tetragonal ordered Hf₀.₅Zr₀.₅In [P4/mmm]
functional: r²SCAN
mean Bader basin volume V_Bader of Hf: 18.9 Å^3
mean Bader basin volume V_Bader of Zr: 18.0 Å^3
mean Bader basin volume V_Bader of In: 24.8 Å^3

tetragonal LaY₄Cu₅ [P4/mmm]
functional: r²SCAN
mean Bader basin volume V_Bader of La: 24.0 Å^3
mean Bader basin volume V_Bader of Y: 16.7 Å^3
mean Bader basin volume V_Bader of Cu: 24.6 Å^3

triclinic Mo₂TcSe₄ [P1̄]
functional: r²SCAN
mean Bader basin volume V_Bader of Mo: 13.5 Å^3
mean Bader basin volume V_Bader of Tc: 14.4 Å^3
mean Bader basin volume V_Bader of Se: 28.2 Å^3

Nb2InB [R-3m]
functional: r²SCAN
mean Bader basin volume V_Bader of Nb: 15.0 Å^3
mean Bader basin volume V_Bader of In: 24.1 Å^3
mean Bader basin volume V_Bader of B: 12.1 Å^3

tetragonal Y₂MgRh₅B₂ [P4/mbm]
functional: r²SCAN
mean Bader basin volume V_Bader of Y: 13.2 Å^3
mean Bader basin volume V_Bader of Mg: 5.5 Å^3
mean Bader basin volume V_Bader of Rh: 19.5 Å^3
mean Bader basin volume V_Bader of B: 7.9 Å^3

monoclinic RaPt₂S₄ [P2₁/m]
functional: r²SCAN
mean Bader basin volume V_Bader of Ra: 30.4 Å^3
mean Bader basin volume V_Bader of Pt: 21.8 Å^3
mean Bader basin volume V_Bader of S: 22.3 Å^3

LaYRhCu [Amm2]
functional: r²SCAN
mean Bader basin volume V_Bader of La: 22.9 Å^3
mean Bader basin volume V_Bader of Y: 17.6 Å^3
mean Bader basin volume V_Bader of Rh: 27.5 Å^3
mean Bader basin volume V_Bader of Cu: 23.3 Å^3

monoclinic Cd₃O₂Cl₂ [P2₁/c]
functional: r²SCAN
mean Bader basin volume V_Bader of Cd: 16.4 Å^3
mean Bader basin volume V_Bader of O: 13.7 Å^3
mean Bader basin volume V_Bader of Cl: 26.6 Å^3